Simulation summary

| formula | space group | case | method | remark | result |
|---|---|---|---|---|---|
| HfZrZn | I4mm | - | MACE-MPA-0 (machine-learned potential) | - | compression modulus 112 GPa |
| SrLa | P-6m2 | (11-20) face, 9.6 Å thick film | DFT-PBEsol | - | specific surface energy 0.60 J/m^2 |
| WMoO6 | Pmn21 | - | DFT-PBE | doubtful: it includes the strain energy of another functional's geometry | E_f -1.98 eV per atom |
| corundum-type Ti2O3 | R-3c | (0001) face, 9.3 Å thick film | DFT-PBEsol | - | specific surface energy 1.84 J/m^2 |
| theta-Al2O3 | C2/m | neutral O vacancy (site 2 of 3), 30-atom cell, Al-rich | PET-OMat-S (machine-learned potential) | - | formation energy E_f 1.12 eV |
| Rh | - | neutral point defect N_i, pure-element reservoirs, 27-atom supercell | DFT-PBEsol | - | formation energy E_f 1.55 eV |
| Zr2TiSnS5Se3 | - | isolated sheet | DFT-r2SCAN | - | E_vac − E_VBM 6.16 eV |
| TiSnS2Se2 | - | point defect Bi_Sn in a sheet, dopant: Bi, 16.7% | DFT-r2SCAN | - | thickness excluding van der Waals radii 3.091 Å; doped-site bond distance d_avg, averaged over the 6 nearest neighbours 2.796 Å; ΔA_atom/A_atom 0.813 % |
| Ta3CN2 | Amm2 | (010) surface, 4.6 Å film | DFT-PBE | - | specific surface energy 3.12 J/m^2 |
| RbC2N3 | - | (100) slab, t ≈ 9 Å, outermost N atoms replaced with P | PBE0@PBE | - | calculated Eg^dir 4.556 eV |
| In2GaN3 | P3m1 | - | DFT-r2SCAN | - | calculated widest band gap in the vicinity of the Fermi level 0.248 eV; calculated electronic gap between occupied and empty levels 0.248 eV |
| GeSi2O6 | C2 | point defect Ga_Si, 1 out of 8 | SevenNet-0 (machine-learned potential) | - | substitution energy E_sub 4.94 eV |